DFT results

According to DFT-LDA, La2PdZnAs2O2 (P-4m2) (-0.8% uniaxial strain along [100]) has a N(E) within ~0.2 eV of E$_{F}$ of 0.460 states/eV per atom.

At the hybrid DFT (HSE06) level, Mg$_{3}$Sc$_{3}$Zn$_{2}$Al (P$\bar{6}$2m) (remark: doubtful) shows a N(E) within ~0.2 eV of E$_{F}$ of 0.517 states/eV per atom.

According to DFT (r2SCAN), TaWMo$_{2}$N$_{4}$ (Pmm2) has a N(E) within ~0.2 eV of E$_{F}$ of 0.465 states/eV per atom.

At the hybrid DFT (HSE06) level, Ni$_{5}$AsTe$_{2}$ (I4/mmm) shows a N(E) within ~0.2 eV of E$_{F}$ of 0.412 states/eV per atom.

According to DFT (r2SCAN), Ta5V (P4/mmm) (-1.5% uniaxial strain along [110]) has a N(E) within ~0.2 eV of E$_{F}$ of 1.410 states/eV per atom, an E$_{strain}$ of 1.720 meV atom⁻¹ and a uniaxial stress (tension positive) of -2.261 GPa.

At the OFR2 level, Ti$_{2}$Nb$_{2}$CN$_{3}$ (P4mm) shows a N(E) within ~0.2 eV of E$_{F}$ of 0.422 states/eV per atom.

According to hybrid DFT (HSE06), SrAl4 (I4/mmm) (remark: doubtful) has a N(E) within ~0.2 eV of E$_{F}$ of 0.399 states/eV per atom.

At the DFT-LDA level, ZrZn (P4/mmm) shows a N(E) within ~0.2 eV of E$_{F}$ of 0.288 states/eV per atom.

At the DFT-LDA level, WRu$_{2}$In (P4/mmm) shows a N(E) within ~0.2 eV of E$_{F}$ of 0.879 states/eV per atom, an avg. Fermi velocity v$_{F}$ of 4.081 10⁵ m/s, a Drude ħω_p (rms average over x, y and z) of 5.625 eV, an in-plane Drude plasma frequency of 5.731 eV, an ω$_{p}$ ∥ c of 5.404 eV and a direction-averaged ρλ of 7.776 10⁻¹⁶ Ω m².

According to DFT (PBEsol), InAl$_{2}$SbAs$_{2}$ (Immm) has a N(E) within ~0.2 eV of E$_{F}$ of 0.466 states/eV per atom.

According to DFT (r2SCAN), SiGe$_{4}$C (P3m1) (under 3 GPa pressure) has a N(E) within ~0.2 eV of E$_{F}$ of 0.070 states/eV per atom.

According to DFT (PBEsol), CrCu5 (Cmmm) (remark: not the ground state) has a N(E) within ~0.2 eV of E$_{F}$ of 0.501 states/eV per atom, a spin polarization near E$_{F}$ of 5.59 % and a largest atomic spin magnetic moment of 3.093 μB.

According to r²SCAN-L, LaRhPb$_{3}$ (I4mm) has a N(E) within ~0.2 eV of E$_{F}$ of 0.404 states/eV per atom.

According to hybrid DFT (HSE06), TaVTi$_{4}$Ga$_{2}$ (I4/mmm) (+2% isotropic strain within the (001) plane) has a N(E) within ~0.2 eV of E$_{F}$ of 0.455 states/eV per atom, a spin polarization near E$_{F}$ of -56.34 % and a largest atomic spin magnetic moment of 2.553 μB.

At the DFT (r2SCAN) level, LaIn$_{3}$ (I4/mmm) shows a N(E) within ~0.2 eV of E$_{F}$ of 0.679 states/eV per atom, an avg. Fermi velocity v$_{F}$ of 5.929 10⁵ m/s, a Drude ħω_p (rms average over x, y and z) of 5.278 eV, an in-plane Drude plasma frequency of 5.109 eV, an ω$_{p}$ ∥ c of 5.602 eV and a direction-averaged ρλ of 12.35 10⁻¹⁶ Ω m².

At the DFT (PBEsol) level, NiAu2CuSn2 (Immm) (at 4 GPa) shows a N(E) within ~0.2 eV of E$_{F}$ of 0.408 states/eV per atom.

According to PBEsol+SOC, NaRuPb$_{2}$O$_{6}$ (R3) has a N(E) within ~0.2 eV of E$_{F}$ of 0.341 states/eV per atom, a largest atomic spin magnetic moment of 0.948 μB and a maximum on-site orbital magnetic moment (absolute value) of 0.026 μB.

At the DFT-LDA level, Ba$_{2}$Cu$_{2}$MnO$_{2}$Se$_{2}$ (I4/mmm) shows a N(E) within ~0.2 eV of E$_{F}$ of 0.394 states/eV per atom, a spin polarization near E$_{F}$ of -83.62 % and a largest atomic spin magnetic moment of 3.821 μB.

According to DFT (PBEsol), CuNi$_{2}$InSb (P3m1) has a N(E) within ~0.2 eV of E$_{F}$ of 0.361 states/eV per atom, a G$_{Hill}$ of 52.64 GPa, a VRH Young's modulus of 139.2 GPa, an elastic stiffness constant C$_{11}$ of 213.6 GPa, an elastic stiffness constant C$_{12}$ of 125.2 GPa and an elastic stiffness constant C$_{13}$ of 72.49 GPa.

At the hybrid DFT (HSE06) level, Sr$_{2}$Ir (Fm$\bar{3}$m) (remark: doubtful: the average over energy may be far from the value at the Fermi level itself, and can even change the other way) shows a N(E) within ~0.2 eV of E$_{F}$ of 0.767 states/eV per atom.

At the DFT (PBEsol) level, TaWMo$_{2}$As$_{4}$ (Pmm2) shows a N(E) within ~0.2 eV of E$_{F}$ of 0.508 states/eV per atom, a G$_{Hill}$ of 113.1 GPa, a VRH Young's modulus of 285.8 GPa, a Hill-averaged Poisson ratio of 0.263, a longitudinal wave speed c$_{L}$ in a polycrystal of 5.651 km s⁻¹ and a polycrystalline transverse sound velocity of 3.204 km s⁻¹.

According to DFT (PBEsol), HfTaB$_{2}$ (Amm2) has a N(E) within ~0.2 eV of E$_{F}$ of 0.311 states/eV per atom, an avg. Fermi velocity v$_{F}$ of 5.720 10⁵ m/s, a Drude ħω_p (rms average over x, y and z) of 4.968 eV and a direction-averaged ρλ of 12.22 10⁻¹⁶ Ω m².

According to DFT (r2SCAN), MoAl (Pmma) has a N(E) within ~0.2 eV of E$_{F}$ of 0.530 states/eV per atom and an avg. Fermi velocity v$_{F}$ of 5.453 10⁵ m/s.

According to DFT (r2SCAN), BaSrIr$_{4}$Ge$_{4}$ (Cmmm) (at the lattice parameters of SrCaIr$_{4}$Ge$_{4}$) has a N(E) within ~0.2 eV of E$_{F}$ of 0.257 states/eV per atom.